Computed values

bare InAs(110) surface, reaction Al(CH3)3(g) → Al(CH3)2* + CH3* (dissociative adsorption; Al(CH3)2 goes to the As atom and CH3 to the In atom) at two bonded surface atoms (bare In and bare As), 1.57 nm² cell
functional: transition-state theory on rev-vdW-DF2//r²SCAN+rVV10
remark: r2SCAN+rVV10 missed its lab check on barriers
log rate (base 10, s⁻¹ per free site) with the gas at 1 Torr as the initial state, at 400 °C: 2.7
log rate (base 10, s⁻¹ per free site) with the gas at 1 Torr as the initial state, at 550 °C: 2.3
log rate (base 10, s⁻¹ per free site) with the gas at 1 Torr as the initial state, at 700 °C: 2.0
log₁₀ of the first-order rate constant for reaction from the adsorbed state, in s⁻¹, at 400 °C: 8.8
log₁₀ of the first-order rate constant for reaction from the adsorbed state, in s⁻¹, at 550 °C: 9.6
log₁₀ of the first-order rate constant for reaction from the adsorbed state, in s⁻¹, at 700 °C: 10.1

O$_{2}$ on acac-precovered Rh(111) (1.3 acac/nm²), 1.57 nm² cell, acac: acetylacetonate
functional: rev-vdW-DF2
d$_{min}$(O–Rh), adsorbate O to surface Rh: 1.98 Å
intra-adsorbate O–O bond length: 1.43 Å

additional manganese atom in the amorphous SiO$_{2}$ matrix, mean over cells' lowest sites
functional: DFT-r2SCAN
remark: not checked against measurements; a learned potential made the glass
(+/2+) thermodynamic transition level above the valence band edge: 3.06 eV
(0/+) thermodynamic transition level above the valence band edge: 3.56 eV

wurtzite AlN with La on 25% of the cation sites, stress-free, one quasi-random Al36La12N48 cell, uniform polarization reversal through the layered hexagonal structure
functional: r²SCAN+rVV10
transition-state cell volume normalised by the number of cation sites: 25.01 Å3
c/a at the transition state: 1.340
calculated VBM–CBM gap (at the transition state): 1.74 eV

bare (0001) face of ruthenium, reaction HfCp2Cl2 → Hf(C5H5)2Cl* + Cl* (HfCp2Cl2 = dichlorobis(cyclopentadienyl)hafnium) at a full inhibitor layer of butanethiol (bound by BuSH → C4H9S* + ½ H2; 5.7 per nm²), less one molecule per cell,, 1.57 nm² cell
functional: r²SCAN+rVV10
remark: not checked against measurements; a product has no bond to the surface, and might desorb
ΔE, separated reactants → adsorbed products: 0.40 eV

amorphous In-Zn oxide (In:Zn = 1:5), H atom (of a hydroxyl; nearest O at 0.976 and 1.83 Å; its O has Zn at 1.96 Å (which has 4 O), Zn at 2.03 Å (4 O), In at 2.46 Å (4 O)) at interstitial H (charge -1; as a hydroxyl; nearest metals Zn at 2.3 Å, Zn at 2.4 Å, Zn at 2.4 Å, Zn at 2.5 Å and In at 2.8 Å)
functional: LAK on r²SCAN geometries
remark: such values missed their lab check, which had only other elements; a learned potential made the glass; it may ionize in a larger cell; metals trap two of the electrons, and in HSE06 such forms are almost never as stable as charge +1
C_Q(²H): 0.256 MHz
EFG tensor asymmetry: 0.07

hydroxylated (-111) face of monoclinic-phase HfO$_{2}$ bearing 2.3 terminal and 2.3 bridging OH groups per square nanometer, C atom (in C8H11O2Si; bonded to 2 C and Si) of the adsorbed product of the step O-H* + SiPh(OMe)3 → O-SiPh(OMe)2* + MeOH, coverage 0.76 per nm²
functional: r²SCAN ΔSCF on r²SCAN+rVV10 geometries
remark: not checked against measurements; the product may have lower forms
core-level C 1s binding-energy shift (relative to C bonded to 2 C and Si in gaseous SiPh(OMe)3): -0.93 eV
initial-state part of the C 1s shift (relative to C bonded to 2 C and Si in gaseous SiPh(OMe)3): -0.01 eV
final-state (screening) part of the C 1s shift (relative to C bonded to 2 C and Si in gaseous SiPh(OMe)3): -0.92 eV

amorphous SiO$_{2}$ with 4.1 OH/nm², band of the bend of OH bonded to Si (mixed with the Si-O stretch of OH bonded to Si; motion of the slab's own bonds; the 2nd highest in wavenumber of 3 such; one mode per cell) at the reacting site before the step O-H* + SiMe3Cl → O-SiMe3* + HCl, 1.5 nm² cell
functional: r²SCAN+rVV10
remark: not checked against measurements; one small patch, and a learned potential made the glass
IR intensity per cell with the field normal to the surface: 0.0 km/mol